At the r²SCAN level, pyrite-type SiP2 in Pa-3 shows a formation enthalpy of -0.14 eV per atom.
At the optB88-vdW level, Na2Zn3(SeO3)4 in C2/c, No. 15 shows a formation enthalpy of -1.33 eV per atom.
According to vdW-DF-cx, LuRh2 Laves phase has a formation enthalpy of -0.73 eV per atom.
At the revPBE+D3 level, hexagonal FeGe in P6/mmm shows a formation enthalpy of -0.19 eV per atom.